MnFeNi4 [#47] | AM05 | N(E) within ~0.4 eV of E_F 1.441 states/eV per atom | electron spin polarization in an energy window around E_F -8.43 % | largest local spin magnetic moment μ_spin 2.844 Bohr magnetons
CsPdBr3 [#12], (100) in-plane biaxial strain of +4.5% | r²SCAN | cell parameter a 7.184 Å | b 11.35 Å | c-axis length 9.679 Å | mass density 4.064 g/cm3 | mean nearest-neighbour distance 2.668 Å | shortest Br nearest-neighbour distance 2.434 Å
Ru3CdAl4 [#47] | HSE06 | N(E) within ~0.2 eV of E_F 0.240 states/eV per atom
pyrite-type magnesium dioxide | PBEsol+D3 (remark: without LO-TO splitting) | ω_max(Γ) 897 1/cm
sodium zinc arsenate (NaZnAsO4) [#82], -2% strain applied along the [100] axis | r²SCAN | computed smallest valence-to-conduction band gap at the same k-point 3.952 eV
Zr3TiSe2Te6 [P2/m], -1% biaxial strain in the (001) plane | rVV10 | N(E) within ~0.4 eV of E_F 0.389 states/eV per atom | strain energy E_s 1.275 meV per atom | average of the two in-plane principal stresses (tension taken as positive) -0.687 GPa
Sc2AlN3 [#71], external pressure of 5 GPa | PBEsol | computed smallest valence-to-conduction band gap at the same k-point 1.460 eV
Pd2LiCd5 [#65] | r²SCAN (remark: without LO-TO splitting) | ω_max(Γ) 335 1/cm
Cs2KIrH6 [#225] | HSE06 | computed band gap 3.92 eV
AgSnBr3 [#1] | PBEsol | V/N 33.9 Å3/atom
KB3S5 [#1], -1.2% strain applied along the [010] axis | HSE06 | longest center-to-vertex distance in the B coordination polyhedron 1.950 Å | mean strain normal to the load axis 0.418 %
cinnabar-type mercury(II) selenide [#154] | PBEsol | computed smallest valence-to-conduction band gap at the same k-point 0.626 eV [experiment: HgSe (F-43m): band gap 0.0 eV (zero-gap material)]
PtAl6Ge2 [#189] | OFR2 | V/N 16.7 Å3/atom
CsSrScI6 [#149] | r²SCAN (remark: without LO-TO splitting) | ω_max(Γ) 210 1/cm
CaSnO2 [#59] | r2SCAN+D3(BJ) | m_e* 0.41 m₀
InGaAl3Sb5 [#44] | PBEsol | lowest ω_opt(Γ) (< 0 if imaginary) 37.71 1/cm